Compound, Symmetry, Theory, Density of states within about 0.2 eV of the Fermi level [states/eV per atom], Mean Fermi velocity [10⁵ m/s]
cubic Cu1 Mg1 Pd2, "Fm-3m, #225", r2SCAN, 0.170, 10.13